With PBEsol+DMFT, we obtain for the (100) facet of tetragonal scandium manganese silicide (ScMnSi) [P4/nmm, #129] (5.6 Å slab) a maximum dynamically screened moment of a d shell in the paramagnetic state of 2.677 μB and a largest unscreened (instantaneous) d-shell local moment of 3.035 μB.
With PBEsol+DMFT, we obtain for a sheet of monoclinic lead manganese bromide (PbMnBr<sub>4</sub>) [P2/m, #10] (3-layer stack) a maximum dynamically screened moment of a d shell in the paramagnetic state of 4.884 μB and a largest unscreened (instantaneous) d-shell local moment of 4.895 μB.
Calculations on Zn26FeSe27 [F-43m] with PBEsol+DMFT yield a maximum dynamically screened moment of a d shell in the paramagnetic state of 3.837 μB and a largest unscreened (instantaneous) d-shell local moment of 3.864 μB.
With PBEsol+DMFT, we obtain for monoclinic Ti-Ir-Ga compound Ti<sub>8</sub>Ir<sub>2</sub>Ga [C2/m, #12] a maximum dynamically screened moment of a d shell in the paramagnetic state of 0.218 μB, a largest unscreened (instantaneous) d-shell local moment of 1.657 μB and a ratio of the quasiparticle effective mass to the band mass of 1.213.
With PBEsol+DMFT, we obtain for a sheet of monoclinic NiNb<sub>2</sub>S<sub>4</sub>Se<sub>2</sub> [C2/m, #12] (1 layer thick) a maximum dynamically screened moment of a d shell in the paramagnetic state of 0.068 μB, a largest unscreened (instantaneous) d-shell local moment of 1.656 μB and a ratio of the quasiparticle effective mass to the band mass of 1.096.
With PBEsol+DMFT, we obtain for tetragonal Co-Cu-Al compound CoCu<sub>3</sub>Al<sub>4</sub> [P4/mmm, #123] a maximum dynamically screened moment of a d shell in the paramagnetic state of 0.267 μB and a largest unscreened (instantaneous) d-shell local moment of 1.312 μB.
Calculations on a neutral Na vacancy in NaFe2BiO6 [R3] (40-atom cell) with PBEsol+DMFT yield a maximum dynamically screened moment of a d shell in the paramagnetic state of 3.949 μB and a largest unscreened (instantaneous) d-shell local moment of 4.085 μB.
With PBEsol+DMFT, we obtain for the (001) surface of Ti2W2C3 [C2/m] (5.1 Å film) a maximum dynamically screened moment of a d shell in the paramagnetic state of 0.087 μB, a largest unscreened (instantaneous) d-shell local moment of 1.540 μB and a ratio of the quasiparticle effective mass to the band mass of 1.051.
With PBEsol+DMFT, we obtain for TiTaNb2Co8 [P-4m2] a maximum dynamically screened moment of a d shell in the paramagnetic state of 0.238 μB and a largest unscreened (instantaneous) d-shell local moment of 1.753 μB.
Calculations on a nickel atom occupying a cobalt lattice site in cubic La-Co compound LaCo<sub>2</sub> [Fd-3m, #227] (on 1 of 16 sublattice sites) with PBEsol+DMFT yield a maximum dynamically screened moment of a d shell in the paramagnetic state of 0.377 μB and a largest unscreened (instantaneous) d-shell local moment of 1.493 μB.
Calculations on niobium on a lattice site in hexagonal diamond silicon (on 1 of 36 sublattice sites) with PBEsol+DMFT yield a maximum dynamically screened moment of a d shell in the paramagnetic state of 0.961 μB and a largest unscreened (instantaneous) d-shell local moment of 1.878 μB.
Calculations on Zn substituting for Fe in FeMnAl2 [P4/mmm] (1 in 8) with PBEsol+DMFT yield a maximum dynamically screened moment of a d shell in the paramagnetic state of 2.926 μB and a largest unscreened (instantaneous) d-shell local moment of 3.203 μB.